Calculated properties

Crystal; Symmetry; Method; Remark; Conduction-band effective mass [m0]
Sr2SbSnAs; P21/m, #11; DFT-r2SCAN; -; 0.20
Y2CS; P63/mmc, #194; mBEEF; -; 0.30
CaSiN2 (calcium silicon nitride); I-42d, #122; mTASK; -; 1.41
VIrSi; F-43m, #216; DFT-r2SCAN; -; 0.38
RbKZn2As2; P-3m1, #164; DFT-PBEsol; -; 0.04
PbCdSSe; P3m1; GLLB-SC; doubtful; 0.25
Cd3Zn2SeTe4; I-4m2, #119; PBEsol+U; -; 0.06
Ba2SrBr6; P-62m, #189; DFT-r2SCAN; -; 0.55
Ca2CdTe2S; Immm, #71; DFT-PBEsol; -; 0.62
Ag2ZnSiSe2S2; Pc; DFT (LDA); -; 0.13
NaCaCdBi; F-43m, #216; DFT-r2SCAN; doubtful: the gap is so narrow that the bands may be inverted; 0.15
NaCd2GaSe4; I-42m, #121; r2SCAN+D3(BJ); -; 0.15
Ba2CaMgZn2Se6; C2/m, #12; DFT-r2SCAN; -; 0.42
NaTlO2; R3m; DFT-PBEsol; -; 0.23
Ag2ScGaSe4; I-4, #82; DFT-r2SCAN; doubtful; 0.86
Rb3YI6; R-3, #148; r2SCAN+rVV10; doubtful; 1.84